First-principles data

BaCdBiF, (100) slab, about 9 Å thick (on the ordered crystal's own axes), with P for the outermost Bi
functional: HISS
electron affinity: 1.62 eV

MgAuBiTe3(100) (P2_1/m, monoclinic), 8.4 Å film
functional: GGA-PBEsol
electron affinity: 3.94 eV

tetragonal YOCl(100), 7.7 Å film
functional: GGA-PBEsol
electron affinity: 1.99 eV

SrMgBiI (R-3m, rhombohedral), free-standing 2D crystal, 2 layers
functional: HSE06+D3
electron affinity: 3.42 eV

Ag2HgGeTe4(100) (I-42m, tetragonal), 6.3 Å film
functional: HSE
electron affinity: 4.05 eV

TeSe2 (R-3m, rhombohedral), free-standing 2D crystal, 5 layers
functional: PBEsol+D3(BJ)
electron affinity: 5.42 eV

BaSn2Te3 (Pmc21), (110) surface, 4.1 Å film
functional: GGA-PBEsol
electron affinity: 3.46 eV

ordered AlP0.8As0.2(010) (Cm, monoclinic), 7.8 Å film
functional: GGA-PBEsol
electron affinity: 4.46 eV

MgBiS2Br, (100) slab, about 13 Å thick (on the ordered crystal's own axes)
functional: MS-PBEl
electron affinity: 3.77 eV

PtSiS, (100) slab, about 9 Å thick, with Te for the outermost S
functional: N12-SX
electron affinity: 4.19 eV

MgSb2F8 (C2/m, monoclinic), free-standing 2D crystal, 2 layers
functional: N12-SX
electron affinity: 1.01 eV

CuGeNO(010) (Pmc2_1, orthorhombic), 13.5 Å film
functional: HSE
electron affinity: 4.29 eV